Within PBEsol, Ti substituting for Si at the (113) twin boundary in C54 TiSi2 (1.4 solute atoms per nm², with a the shortest axis and c the longest) (remark: not checked against measurements) is found to have a minimum E_seg with respect to an equivalent bulk TiSi2 site (negative if bound) of -1.79 eV.
Within r²SCAN+rVV10, a 4-atom Al cluster on Ti(0001) (lowest form found, unreacted with the surface) (remark: this method missed its lab check; a larger cell may hold a lower, longer shape; the slab's magnetism may be an artefact) is found to have a per-atom dissociation energy of the supported cluster into isolated adatoms of 0.34 eV, a single-atom removal energy, referenced to an isolated adatom on the surface of 0.56 eV, an E_f/atom, referenced to the bulk metal of -0.26 eV, a binding energy per atom relative to free atoms (positive = bound) of 4.00 eV and a reaction energy for dissociation into adsorbed fragments of 2 and 2 atoms of 0.69 eV.
Within HSE06, w-Al0.75Sc0.25N:Ga with Ga at 33.3% of cation sites (stress-free, one quasi-random Al20Ga16Sc12N48 cell) (remark: not checked against measurements) is found to have a cell length a of 3.241 Å and a cell parameter c of 5.100 Å.
The reaction Ru(tmm)(CO)3 → RuC7H6O3(NH2)* (in which the surface's Si-N bond parts, with what it took from the surface in brackets; Ru(tmm)(CO)3 = tricarbonyl(trimethylenemethane)ruthenium) on non-crystalline Si3N4 with 4.3 surface NH2 and 4.3 surface NH per square nanometer (1.16 nm² cell) was studied in optB88-vdW//r²SCAN+rVV10 (remark: r2SCAN+rVV10 missed its lab check on barriers; its edge-sharing tetrahedra may be unusually reactive; one patch of a glass that a learned potential made; the slab has a lower form), where its ΔE‡ (from the adsorbed state) equals 1.61 eV and its transition-state energy relative to the separated reactants equals 0.84 eV.
Within harmonic transition-state theory on RPBE//rev-vdW-DF2, acac(ads) + NH3(ads) → Hacac(ads) + NH2(ads) on Rh(211) (Hacac: acetylacetone (enol), acac: acetylacetonate) (remark: a lower minimum lies just before the saddle) is found to have a log10 of the forward rate constant in s⁻¹ at 200 °C, per site at unit coverages of 1.5, a log10 of the forward rate constant in s⁻¹ at 300 °C, per site at unit coverages of 3.2 and a log10 of the forward rate constant in s⁻¹ at 400 °C, per site at unit coverages of 4.4.
the previously adsorbate-free (100) face of MgO loaded with 11.4 HCl per square nanometer (1.41 nm² cell) was studied in r²SCAN+rVV10 (remark: a rebuilt layer, which a real surface needn't reach), where its ⟨Q_Bader⟩ for added Cl bound to 2 Mg, the highest of which is more than 0.6 Å above it equals -0.85 e and its mean bonded Cl–Mg interatomic distance for introduced chlorine (coordinated by 2 Mg, at least one exceeding its height by more than 0.6 Å) equals 2.455 Å.
Within HSE06, a Mg–N defect pair (Mg_Si–N_O) in α-quartz O2Si in P3221 (charge -1, spin 1, about C1 symmetry, nucleus: O with 2 Si at 1.60 to 1.62 Å, 2.71 Å from the atom with the most spin) is found to have a principal component of A(¹⁷O) with the smallest absolute value of -2.56 MHz, a principal component of A(¹⁷O) with the second-largest magnitude of -3.14 MHz, a largest-magnitude principal value of the ¹⁷O hyperfine tensor of -6.39 MHz and a core contribution to the ¹⁷O Fermi contact term of 0.95 MHz.
The reaction HfCl4 → HfCl3* + Cl* at a full inhibitor layer of bis(dimethylamino)dimethylsilane (bound by SiMe2(NMe2)2 → SiC4H12N* + C2H6N*; 1.3 per nm²) on bare W(110) surface (1.48 nm² cell, gas at 10 Pa) was studied in transition-state theory on rev-vdW-DF2//r²SCAN+rVV10 (remark: not checked against measurements; from a constrained structure, not a true saddle; the inhibitors move aside, over an unknown barrier; the top may be a constrained point on the way into the layer; with estimated vibrations), where its Arrhenius E_a of the reaction from the adsorbed state at 250 °C equals 0.29 eV, its log10 of the forward rate constant from the adsorbed state (s⁻¹) at 250 °C equals 9.4, its log10(k_rev/s⁻¹) at 250 °C equals 5.2 and its log10 of the gross forward rate per site in s⁻¹ at 250 °C, not corrected for the reverse reaction equals -0.6.
Within B2GP-PLYP-D3(BJ)//ωB97X-D3(BJ), the gas-phase dissociative electron attachment e⁻ + ZnH(SiMe3) → ZnH⁻ + SiMe3 (remark: not checked against measurements) is found to have a thermodynamic threshold energy at 0 K of 2.13 eV.
Within PBEsol ΔSCF on r²SCAN+rVV10 geometries, an F atom (bonded to 3 Hf of the surface) of reacted ClF3 (split into ClF (on O) and 2 × F (on Hf)) on clean (-111)-oriented monoclinic HfO2 surface (coverage 0.76 per nm²) (remark: its lab check passed, but had no case like this; other products may be lower) is found to have an E_B(F 1s) (adsorbate-free surface E_vac = 0, calibrated to one experimental line) of 690.70 eV.
gaseous BH2(OEt) (name: ethoxyborane) was studied in ωB97M-V//ωB97X-D3(BJ), where its O 2p character of the orbital vacated on vertical ionization equals 40 %, its H 1s character of the orbital vacated on vertical ionization equals 37 %, its B 2p character of the orbital vacated on vertical ionization equals 12 %, its C 2p character of the orbital vacated on vertical ionization equals 5 % and its RMS radius of the vertically ionized orbital equals 1.6 Å.
Co(EtCp) adsorbed on Si-terminated CoSi2(111) precovered with 16.1 Si per nm² (1.49 nm² cell) was studied in rev-vdW-DF2 (remark: this method missed its lab check on clean surfaces; the clean surface's cell may differ in width), where its ΔΔE_ads vs. clean surface (positive = weaker binding) equals 0.36 eV.
Within LDA, Nd-doped polar orthorhombic HfO2 (Pca2₁) with Nd on 6.25% of cation sites and charge-compensating vacancies on 1.56% of O sites ((111) film at +2% biaxial strain, one quasi-random Hf30Nd2O63 cell) (remark: not checked against measurements; 4f levels left out) is found to have a theoretical energy gap (counting any defect levels) of 3.5 eV.
A Zn atom (bonded to 3 O; to 4 O without the defect; 2.49 Å from the defect) at an O vacancy holding one H (charge +1; as H on metal; the missing O was bonded to 2 In and 1 Zn; nearest metals In at 2.1 Å, Zn at 2.5 Å, In at 2.6 Å, Zn at 2.9 Å and Zn at 3.7 Å) in InGaZnO4 in a low-density amorphous state at 4.75 g/cm³ was studied in r2SCAN (remark: not checked against measurements; a learned potential made the glass; without the cell's charged background, about 0.2 eV higher per unit of positive charge; with the core hole its sign may differ), where its Zn 1s XPS binding energy shift (initial-state approximation) referenced to the mean of all Zn sites in the defect-free film equals 0.81 eV and its defect-induced initial-state shift in the Zn 1s binding energy of the same atom equals 0.70 eV.
Within r²SCAN+rVV10, a 3-atom Cu cluster on bare InP(110) (lowest form found, unreacted with the surface) (remark: this method missed its lab check; an atom lies within the surface; may include a change of the surface itself; includes the cost of raising sunken adatoms to the surface; rests on an intact structure that is metastable against reacting with the surface; the flat form isn't level) is found to have a per-atom dissociation energy of the supported cluster into isolated adatoms of 0.41 eV and a single-atom removal energy, referenced to an isolated adatom on the surface of 0.34 eV.
the gas-phase dissociation MoF5(SH)⁺ (rearranged) → MoF5 + SH⁺ was studied in ωB97M-V//ωB97X-D3(BJ) (remark: not checked against measurements), where its energy of dissociation at 0 K equals 1.71 eV.